Simulation summary

the asymmetric 38.8° grain boundary (-8 -11 10)/(16 -5 -2) (Σ95) in bcc Mo was studied in DFT-r2SCAN, where its Vxs/A equals 0.25 angstrom and its minimum Mo-Mo distance equals 2.44 angstrom.
Within DFT-r2SCAN, the asymmetrical tilt boundary (-5 9 -4)/(-18 7 11) in face-centered cubic copper, tilt axis [111], misorientation 56.4° (remark: a lower structure may exist; may depend on the cell's size) is found to have a Vxs/A of 0.18 angstrom and a minimum Cu-Cu distance of 2.32 angstrom.
the asymmetric 52° grain boundary (-8 -3 1)/(4 1 1) in θ-CuAl2 was studied in DFT-r2SCAN, where its Vxs/A equals 0.01 angstrom, its minimum Al-Al distance equals 2.59 angstrom, its minimum Al-Cu internuclear distance equals 2.37 angstrom and its minimum Cu-Cu distance equals 2.38 angstrom.
the asymmetric 74° grain boundary (-2 -8 5)/(6 -2 9) in L10 TiAl was studied in DFT-r2SCAN (remark: a lower structure may exist; without spin, though a magnetic state lies lower), where its Vxs/A equals 0.13 angstrom, its minimum Al-Al distance equals 2.54 angstrom, its minimum Al-Ti internuclear distance equals 2.56 angstrom and its minimum Ti-Ti distance equals 2.64 angstrom.
Within DFT-r2SCAN, the (5 2 -7 -16)/(1 5 -6 -17) asymmetric grain boundary (19°) in hcp Ru is found to have a Vxs/A of 0.29 angstrom and a minimum Ru-Ru distance of 2.37 angstrom.
Within DFT-r2SCAN, the asymmetric 67° grain boundary (-1 3 -1)/(-2 0 1) in C54 TiSi2 (with a the shortest axis and c the longest) is found to have a Vxs/A of 0.07 angstrom, a minimum Si-Si distance of 2.35 angstrom, a minimum Si-Ti internuclear distance of 2.45 angstrom and a minimum Ti-Ti distance of 2.80 angstrom.
the asymmetric 83° grain boundary (1 0 -1)/(-3 3 -2) in C11b MoSi2 was studied in DFT-r2SCAN, where its Vxs/A equals 0.25 angstrom, its minimum Si-Si distance equals 2.35 angstrom, its minimum Si-Mo internuclear distance equals 2.43 angstrom and its minimum Mo-Mo distance equals 2.99 angstrom.
Within DFT-r2SCAN, the asymmetric 60° grain boundary (0 -1 3)/(3 -2 3) in D023 Al3Zr is found to have a Vxs/A of 0.29 angstrom, a minimum Al-Al distance of 2.46 angstrom, a minimum Al-Zr internuclear distance of 2.72 angstrom and a minimum Zr-Zr distance of 3.50 angstrom.